bare W(100) slab, one impact of a neutral 25 eV He atom, incident along the normal, on a line that passes 1.19 Å from W at the top and 1.11 Å from W 1.5 Å below the top, slab at 0 K, depths below the host's highest atom, negative above it
functional: r²SCAN molecular dynamics
remark: one trajectory, not a mean
PE gain (t = 0.4 fs): 0.04 eV
PE gain (t = 2.2 fs): 0.14 eV
PE gain (t = 4.1 fs): 0.38 eV
PE gain (t = 6 fs): 1.11 eV
PE gain (t = 8 fs): 4.77 eV
PE gain (t = 10.2 fs): 6.85 eV

H/Si(100)-(2×1) (1 H per dimer atom, then H → F at 5.1 nm⁻²), recoil ejection of SiF from the surface, kick along the outward normal to the group SiF as a whole, which has 3 Si-Si bonds to the surface and whose Si lies 1.52 Å below the highest atom, 1.18 nm² cell at 0 K, one trajectory after a recoil of 8.61 eV
functional: r²SCAN molecular dynamics
PE gain (t = 8.8 fs): 0.94 eV
PE gain (t = 19.3 fs): 2.93 eV
PE gain (t = 29.8 fs): 4.51 eV
PE gain (t = 44.8 fs): 5.27 eV
PE gain (t = 61.3 fs): 5.50 eV
PE gain (t = 79.3 fs): 6.01 eV

chlorinated monoclinic HfO2(-111), with 2.3 terminal Cl and 6.9 bridging Cl per nm², one impact of a neutral 25 eV Ar atom, incident along the normal, aimed at a point 0.1 Å from the highest atom, which is Cl, on a line that passes 0.07 Å from Cl 2.1 Å above the top and 0.70 Å from Hf 0.2 Å below the top, slab at 0 K, depths below the host's highest atom, negative above it
functional: r²SCAN molecular dynamics
remark: one trajectory, not a mean
PE gain (t = 78.6 fs): 13.86 eV
PE gain (t = 115.4 fs): 14.09 eV
PE gain (t = 154.4 fs): 13.17 eV
PE gain (t = 193.4 fs): 14.21 eV
PE gain (t = 235.4 fs): 11.94 eV
PE gain (t = 319.4 fs): 10.69 eV

bare Pt(111) slab, one impact of a neutral 6.8 eV Xe atom, incident at 30° from the normal, on a line that passes 0.68 Å from Pt at the top and 1.95 Å from Pt at the top, slab at 0 K, depths below the host's highest atom, negative above it
functional: r²SCAN molecular dynamics
remark: one trajectory, not a mean
PE gain (t = 1.3 fs): -0.07 eV
PE gain (t = 24 fs): -0.11 eV
PE gain (t = 44.4 fs): -0.06 eV
PE gain (t = 65 fs): 0.33 eV
PE gain (t = 87.3 fs): 2.69 eV
PE gain (t = 98 fs): 4.12 eV

bare Cu(110) slab, recoil ejection of Cu from the surface, kick along the outward normal to the Cu atom, which has 7 Cu-Cu bonds to the surface and is outermost, 0.72 nm² cell at 0 K, one trajectory after a recoil of 4.723 eV
functional: r²SCAN molecular dynamics
PE gain (t = 14.92 fs): 0.52 eV
PE gain (t = 30.73 fs): 1.39 eV
PE gain (t = 45.58 fs): 2.13 eV
PE gain (t = 66.41 fs): 2.92 eV
PE gain (t = 87.26 fs): 3.48 eV
PE gain (t = 118.49 fs): 4.00 eV

dimerized Si₀.₅Ge₀.₅(100) (2×1) with one Cl adsorbed on every dimer atom, one impact of a neutral 25 eV Ar atom, incident along the normal, aimed at a point 0.1 Å from the middle of the widest gap between the top atoms, on a line that passes 1.85 Å from Ge 1.2 Å below the top and 0.23 Å from Ge 2.5 Å below the top, slab at 0 K, depths below the host's highest atom, negative above it
functional: r²SCAN molecular dynamics
remark: one trajectory, not a mean
PE gain (t = 1.2 fs): -0.03 eV
PE gain (t = 7.1 fs): 0.03 eV
PE gain (t = 13 fs): 0.31 eV
PE gain (t = 19 fs): 0.86 eV
PE gain (t = 25 fs): 1.15 eV
PE gain (t = 31.1 fs): 0.89 eV

α-quartz SiO2(0001) with 9.7 geminal silanols per nm², then modified (OH replaced by F: 6.3 per nm²), recoil ejection of SiF2 from the surface, kick along the outward normal to the group SiF2 as a whole, which has 2 Si-O bonds to the surface and whose Si lies 1.28 Å below the highest atom, 1.44 nm² cell at 0 K, one trajectory after a recoil of 17.77 eV
functional: r²SCAN molecular dynamics
remark: may be off, as the trajectory didn't conserve energy well
PE gain (t = 7.51 fs): 2.39 eV
PE gain (t = 16.49 fs): 5.76 eV
PE gain (t = 26.23 fs): 8.63 eV
PE gain (t = 42.73 fs): 11.38 eV
PE gain (t = 84.73 fs): 14.37 eV
PE gain (t = 200.23 fs): 12.42 eV

initially bare TiN(100), then modified (added O: 5.6 per nm²), recoil ejection of O from the surface, kick along the outward normal to the O atom, which has 2 O-Ti bonds to the surface and is outermost, 0.71 nm² cell at 0 K, one trajectory after a recoil of 9.942 eV
functional: r²SCAN molecular dynamics
PE gain (t = 5.08 fs): 1.93 eV
PE gain (t = 11.17 fs): 5.05 eV
PE gain (t = 17.88 fs): 6.72 eV
PE gain (t = 27.99 fs): 7.79 eV
PE gain (t = 40.73 fs): 8.63 eV
PE gain (t = 53.53 fs): 8.84 eV

(0001) surface of graphite, one impact of a neutral 5 eV Ar atom, incident at 45° from the normal, on a line that passes 1.42 Å from C at the top and 0.43 Å from C at the top, slab at 0 K, depths below the host's highest atom, negative above it
functional: r²SCAN molecular dynamics
remark: the total energy wasn't well conserved; one trajectory, not a mean
PE gain (t = 98.8 fs): 1.27 eV
PE gain (t = 117 fs): 1.36 eV
PE gain (t = 135.2 fs): 1.27 eV
PE gain (t = 153.3 fs): 0.94 eV
PE gain (t = 171.5 fs): 0.62 eV
PE gain (t = 213.1 fs): 0.54 eV